Simulation summary

| Crystal | Space group | Theory | Phonon-limited resistivity at 300 K along the most conductive direction (r2SCAN) [uOhm cm] | Resistivity anisotropy ρ<sub>max</sub>/ρ<sub>min</sub> (r2SCAN) | r2SCAN electron-phonon resistivity at 77 K in the Ziman approximation [uOhm cm] | Temperature coefficient of the phonon-limited resistivity at 300 K in r2SCAN [% per K] | Drude relaxation time at 300 K (r2SCAN) [fs] | Unscreened plasma frequency ω<sub>p</sub> from the r²SCAN functional [eV] |
|---|---|---|---|---|---|---|---|---|
| ordered Mg<sub>0.4</sub>Zn<sub>0.6</sub>Pd | #47 | r2SCAN | 3.08 | 2.34 | 0.81 | 0.354 | 24.8 | 6.63 |